Compound	Case	Method	Remark	Thermodynamic threshold energy at 0 K [eV]
gas-phase dissociative electron attachment e⁻ + SiCpMe → SiCp⁻ (rearranged) + CH3	-	B2GP-PLYP-D3(BJ)//ωB97X-D3(BJ)	not checked against measurements; a ground state's spin is unsure	2.31
gas-phase ion-pair process e⁻ + Ta(GeH3)Cl4 → TaCl4⁺ + GeH3⁻ + e⁻	-	PBE0-D3(BJ)//ωB97X-D3(BJ)	not checked against measurements	7.37
the gas-phase dissociative ionization e⁻ + RuH2F2 → RuH2F + F⁺ + 2 e⁻	-	B2GP-PLYP-D3(BJ)//ωB97X-D3(BJ)	not checked against measurements; a species has a lower, rearranged form	22.23
gas-phase reaction e + CH2(SiH3)2 → SiH3CH2SiH2 + H⁺ + 2e	parent molecule: 1,3-disilapropane	CCSD(T)//ωB97X-D3(BJ)	not checked against measurements	17.50